[r2SCAN+rVV10] (101)-oriented alpha-cristobalite SiO2 with 4.9 surface NH2 sites per nm², gain peak (mostly the symmetric N-H stretch of hydrogen-bonded NH2 bonded to Si) in the infrared difference spectrum (after less before, reacting groups only, field normal to the surface, 20 cm-1 line width) of the step N-H* + Hf(NEtMe)4 → N-Hf(NEtMe)3* + HNEtMe, 1.6 nm² surface cell (remark: such values missed their lab check in r2SCAN+rVV10; one of several forms of this termination; the product may have lower forms): ν̃_harm = 3412 1/cm
[r2SCAN+rVV10] H-terminated Si(100)-(2×1) (one H per dimer atom), gain peak (mostly the umbrella of CH3 bonded to Al) in the infrared difference spectrum (after less before, reacting groups only, field normal to the surface, 20 cm-1 line width) of the step Si-H* + AlMe3 → Si-AlMe2* + CH4, 1.2 nm² surface cell (remark: the product may have lower forms): ν̃_harm = 1202 1/cm